DFT results

r²SCAN+D3(BJ) gives HfPtSe<sub>4</sub> [C2/m] ((100) in-plane biaxial strain of -1.5%, no out-of-plane cell relaxation) an E<sub>strain</sub> of 4.897 meV per atom and a half-trace of the in-plane stress tensor (compression negative) of -2.164 GPa.
PET-OMat-S (machine-learned potential) gives a free-standing 2D crystal of germanium(II) selenide (+1.5% in-plane biaxial strain) an E<sub>strain</sub> of 2.786 meV per atom and an average in-plane stress σ<sub>2D</sub> (+ tensile, − compressive) of 0.661 N/m.